{"formula": "gallium(III) nitride", "case": "Li_Ga-Sc_Ga pair, charge -1, spin 1/2, about C1 symmetry, nucleus: Ga with 4 N at 1.93 to 1.95 Å, 1.94 Å from the atom with the most spin, the higher in isotropic coupling's size of 2 such", "xc": "PBEsol on HSE06 geometries", "remark": "the isotropic part lacks core polarization", "gallium-69 contact hyperfine constant [MHz]": -71.9, "⁶⁹Ga anisotropic hyperfine parameter b (A∥ = a + 2b) [MHz]": -1.49}